Simulation summary

Crystal  Symmetry  System  Method  Remark  Result
MgCdZn<sub>2</sub>S<sub>4</sub>  R3m  biaxially strained by +1.5% in the (0001) plane  GGA-PBEsol  -  calculated smallest valence-to-conduction band gap at the same k-point 1.580 eV
Cd5SSeTe3  R3m, No. 160  +3% biaxial strain in the (0001) plane  GGA-PBEsol  doubtful: the gap is so narrow that the bands may be inverted  electron effective mass m* 0.05 mₑ
GeSb<sub>2</sub>Se<sub>2</sub>Te<sub>2</sub>  R-3m  pressurized to 0.5 GPa  GGA-PBEsol  -  density of electronic states g(E) within roughly 0.2 eV on either side of the Fermi level 0.432 states/eV per atom
Na<sub>4</sub>ZnAs<sub>2</sub>  R-3m  -  GGA-PBEsol  -  electron effective mass m* 0.15 mₑ
Sr<sub>2</sub>IrInO<sub>6</sub>  C2/m  -  optB88-vdW  -  density of electronic states g(E) within roughly 0.2 eV on either side of the Fermi level 0.499 states/eV per atom; electron spin polarization in an energy window around E<sub>F</sub> -75.22 %; largest single-site spin moment (m<sub>max</sub>) 1.034 μ_B
CrCo<sub>2</sub>Ge  P4/mmm  pressurized to 2 GPa  r2SCAN meta-GGA  -  magnetization M 1.00 Bohr magnetons per atom
Nb3Mo3PbGe  R3  -  r2SCAN meta-GGA  -  E<sub>f</sub> -0.07 eV/atom
Mg3Y4Co2  P2/m  +1.5% uniaxial strain along [100]  SevenNet-0 (machine-learned potential)  -  strain-induced change in total energy 0.684 meV/atom; uniaxial stress σ (positive in tension) 0.595 GPa
YGaI2Cl2  P-1  +2% biaxial strain in the (001) plane  r2SCAN+rVV10  -  lattice constant a 7.970 Å; b lattice parameter 8.201 Å; lattice parameter c 8.352 Å; theoretical density 3.737 g/cm^3; mean nearest-neighbour (NN) spacing 2.819 Å; minimum first-shell coordination distance d<sub>min</sub> of Ga 2.932 Å
Ga4Al2P3As3  Pm  +3.6% uniaxial strain along [100]  PET-OMat-S (machine-learned potential)  -  strain-induced change in total energy 9.863 meV/atom; uniaxial stress σ (positive in tension) 3.933 GPa
Sr7In3O2  Cmmm  -  MACE-MPA-0 (machine-learned potential)  -  cell volume per atom 29.0 Å3/atom
GdCu<sub>2</sub>P<sub>2</sub>  I4/mmm  -  GGA-PBEsol  -  cell volume per atom 15.2 Å3/atom
Ru3Ga2B2  Cmmm  +1.2% uniaxial strain along [001]  PET-OMAD-S (machine-learned potential)  -  strain-induced change in total energy 1.023 meV/atom; uniaxial stress σ (positive in tension) 2.885 GPa
Bi<sub>2</sub>SbAsS<sub>6</sub>Se<sub>2</sub>  P1  -  DFT-LDA  doubtful: it includes the strain energy of another functional's geometry  E<sub>f</sub> -0.08 eV/atom
CaMoF6  R-3m  -  SevenNet-0 (machine-learned potential)  -  lowest zone-center optical phonon frequency (negative if imaginary) -86.78 cm^-1
Si<sub>4</sub>Se<sub>5</sub>S  C2/m  -  GGA-PBEsol  -  E<sub>f</sub> -0.24 eV/atom
K<sub>2</sub>Sn<sub>2</sub>O<sub>5</sub>  C2/m  -  HSE06+BSE  -  binding energy of the lowest Q = 0 exciton 0.686 eV; excitation energy of the lowest-lying bright excitonic state 2.258 eV
MgMn<sub>2</sub>NbO<sub>6</sub>  P1  -  HSE12  -  harmonic mean of the directional hole effective masses 2.352 mₑ; Hill shear modulus 67.73 GPa; Hill-averaged Young's modulus 177.9 GPa; largest single-site spin moment (m<sub>max</sub>) 4.371 μ_B; ν<sub>VRH</sub> 0.313; longitudinal sound velocity v<sub>l</sub> (polycrystalline) 7.116 km s⁻¹
GdAgAl4Ge2  R-3m  -  HSE06 hybrid DFT  -  E<sub>f</sub> -0.30 eV/atom
CsRbCdFeH<sub>6</sub>  P3m1  -  N12-SX  -  calculated band gap 3.57 eV
CBr<sub>4</sub>  I-42m  pressurized to 1 GPa  HISS+SOC  -  calculated smallest valence-to-conduction band gap at the same k-point 4.645 eV
Hg<sub>3</sub>ZnS<sub>2</sub>Se<sub>2</sub>  Cmm2  uniaxially strained by -3% along [100]  mBEEF  -  cell volume per atom 25.7 Å3/atom
CoPt3  Pm-3m  +2% biaxial strain in the (110) plane, other dimensions held  MEAM (force field)  -  strain-induced change in total energy 18.61 meV/atom; mean in-plane stress (negative in compression) 9.820 GPa
CoNi<sub>5</sub>Si<sub>3</sub>  I-4m2  constrained to the CoPt<sub>5</sub>Si<sub>3</sub> lattice  GGA-PBEsol  -  incompressibility 66 GPa